When a C-site vacancy in 4H-silicon carbide (4H polytype, charge -1, spin 1/2, on the quasi-cubic site of C, about Cs symmetry, nucleus: Si with 4 C at 1.88 to 1.90 Å, 3.11 Å from the atom with the most spin, mean of 2 alike) is calculated with PBEsol on HSE06 geometries (remark: the isotropic part lacks core polarization), the Fermi-contact hyperfine coupling a for silicon-29 is -26.4 MHz and the ²⁹Si anisotropic hyperfine parameter b (with A∥ = a + 2b) is -2.30 MHz.